Computed values

Formula & Case & Method & Remark & Result \\
\hline
S–Tc pair (neutral atoms, isolated) & lowest-lying state found, measured from the free-atom dissociation limit & scalar-relativistic PBE0 & not checked against measurements & interaction energy (1.2 Å apart) 39.57 eV; interaction energy (1.3 Å apart) 23.70 eV; interaction energy (1.4 Å apart) 13.12 eV; interaction energy (1.5 Å apart) 6.384 eV; interaction energy (1.6 Å apart) 2.154 eV; interaction energy (1.8 Å apart) -2.682 eV \\
Ne–Nb pair (neutral atoms, isolated) & lowest-lying state found, measured from the free-atom dissociation limit & scalar-relativistic PBE0 & not checked against measurements & interaction energy (0.5 Å apart) 842.5 eV; interaction energy (0.6 Å apart) 471.2 eV; interaction energy (0.7 Å apart) 267.9 eV; interaction energy (0.8 Å apart) 160.2 eV; interaction energy (0.9 Å apart) 101.3 eV; interaction energy (1 Å apart) 66.50 eV \\
C–Se pair (neutral atoms, isolated) & lowest-lying state found, measured from the free-atom dissociation limit & scalar-relativistic LDA & not checked against measurements & interaction energy (0.9 Å apart) 53.92 eV; interaction energy (1 Å apart) 29.36 eV; interaction energy (1.1 Å apart) 13.67 eV; interaction energy (1.2 Å apart) 3.975 eV; interaction energy (1.3 Å apart) -1.812 eV; interaction energy (1.4 Å apart) -5.092 eV \\
an isolated pair of neutral O and V atoms & lowest electronic state found, relative to the separate atoms & scalar-relativistic CCSD(T) & not checked against measurements & interaction energy (0.125 Å apart) 9194.4 eV; interaction energy (0.15 Å apart) 6717.5 eV; interaction energy (0.2 Å apart) 3871.1 eV; interaction energy (0.25 Å apart) 2401.2 eV; interaction energy (0.3 Å apart) 1586.9 eV; interaction energy (0.35 Å apart) 1107.0 eV \\
Rb–Lu pair (neutral atoms, isolated) & lowest-lying state found, measured from the free-atom dissociation limit & scalar-relativistic Hartree-Fock & not checked against measurements & interaction energy (0.8 Å apart) 549.5 eV; interaction energy (0.9 Å apart) 346.1 eV; interaction energy (1 Å apart) 224.5 eV; interaction energy (1.1 Å apart) 150.0 eV; interaction energy (1.2 Å apart) 102.3 eV; interaction energy (1.3 Å apart) 71.01 eV \\
B–O pair (neutral atoms, isolated) & lowest-lying state found, measured from the free-atom dissociation limit & scalar-relativistic r²SCAN & not checked against measurements & interaction energy (0.6 Å apart) 67.11 eV; interaction energy (0.7 Å apart) 30.40 eV; interaction energy (0.8 Å apart) 10.16 eV; interaction energy (0.9 Å apart) -0.561 eV; interaction energy (1 Å apart) -5.879 eV \\
an isolated pair of neutral Ga and Lu atoms & lowest electronic state found, relative to the separate atoms & scalar-relativistic ωB97M-V & not checked against measurements & interaction energy (2.4 Å apart) -0.956 eV \\
an isolated pair of neutral Ca and Cu atoms & lowest electronic state found, relative to the separate atoms & scalar-relativistic MP2 & not checked against measurements & interaction energy (0.6 Å apart) 565.1 eV; interaction energy (0.7 Å apart) 312.9 eV; interaction energy (0.8 Å apart) 185.6 eV; interaction energy (0.9 Å apart) 115.6 eV; interaction energy (1 Å apart) 73.41 eV; interaction energy (1.1 Å apart) 46.56 eV \\